First-principles data

| formula | symmetry | case | theory | result | lab value |
|---|---|---|---|---|---|
| In$_2$Si$_2$O$_7$ (indium disilicate) | C2/m | - | r2SCAN+rVV10 | bulk modulus 173 GPa | - |
| Ho$_4$AsS$_3$ | Pm-3m | - | DFT-r2SCAN | atomic volume 21.4 Å³/atom | - |
| Zr$_3$O$_3$N$_2$ | Cmcm | - | DFT-HSE06 | theoretical smallest valence-to-conduction band separation at the same k-point 4.22 eV; theoretical SOC-corrected band gap 4.09 eV | - |
| Ta7W | R-3m | (11-23) surface | r2SCAN+rVV10 | vacuum work function 4.28 eV | - |
| CdSbAs | C2 | - | r2SCAN+rVV10 | lattice contribution to the thermal conductivity along a at room temperature (Boltzmann transport, r2SCAN functional) 3.23 W/(m·K); κ$_{lat}$,b (300 K, BTE, r2SCAN) 1.70 W/(m·K); lattice thermal conductivity κ$_L$ in the c direction at room temperature from the phonon BTE with the r2SCAN functional 2.08 W/(m·K); Λ$_{50}$ at room temperature (phonon BTE, r2SCAN) 44.9 nm; direction-averaged phonon thermal conductivity of the isotopically pure crystal at room temperature from the Boltzmann transport equation with r2SCAN 2.23 W/(m·K); fractional four-phonon contribution to the inverse lifetime of heat-carrying phonons at room temperature from Boltzmann transport theory at the r2SCAN level 12.0 % | - |
| Mn$_6$LiO$_{12}$ | P1 | - | DFT-r2SCAN | E$_{form}$ -2.00 eV/atom | - |
| In$_2$SbP | I-42d | - | AMSET without the carriers' screening of phonons (r2SCAN's bands fitted to HSE06's, with spin-orbit coupling) | fraction of hole scattering due to polar phonons in the pure crystal at 600 K 89 %; thermoelectric power factor (PF) anisotropy ratio, best/worst axis, with hole doping optimized for the best axis (AMSET, T = 600 K) 1.0; doping-optimised p-type AMSET power factor along the most favourable axis at 600 K 30.0 μW/(cm K²); σ (p = 10¹⁹ cm⁻³, 600 K, AMSET) 106 S/cm; μ$_p$ from AMSET at 600 K and 10¹⁹ holes/cm³ 66 cm²/Vs | - |
| W$_2$TiO$_8$ | C2/c | - | Boltzmann equation in r2SCAN | coherence fraction κ$_C$/(κ$_P$ + κ$_C$) at room temperature from r2SCAN BTE calculations 26.97 %; κ$_L$,max/κ$_L$,min at room temperature (r2SCAN, BTE) 1.10; smallest eigenvalue of the κ$_L$ tensor at room temperature (r2SCAN-BTE) 2.43 W/(m·K); ⟨Γ/ω⟩ (phonon BTE, r2SCAN, 300 K) 3.24 %; r2SCAN direction-averaged lattice thermal conductivity κ$_L$ at room temperature 2.59 W/(m·K) | - |
| CaTiSiO5 | C2/c | - | PBE0 | E$_{form}$ -3.20 eV/atom | CaTiSiO5 (sphene): formation enthalpy -2603 kJ/mol, or -3.3718 eV/atom (298.15 K) |
| RuTeSe | P2$_1$3 | - | DFT-HSE06 | frequency of the most intense IR-active phonon with the HSE06 hybrid functional 271 cm^-1; maximum IR mode intensity calculated with HSE06 518 km/mol per formula unit; summed intensity of all IR-active modes per unit volume with the HSE06 hybrid functional 12.14 km/mol per Å³; HSE06 intensity of the strongest IR band as a share of the total IR intensity 73 %; HSE06 maximum zone-center phonon frequency without the non-analytical term correction 271 cm^-1 | - |
| Pd$_3$Mg$_2$Sb$_4$ | I4/mmm | - | DFT-r2SCAN | atomic volume 22.5 Å³/atom | - |
| Sc$_4$Sb$_3$S | Cmmm | - | DFT-PBEsol | E$_{form}$ -1.19 eV/atom | - |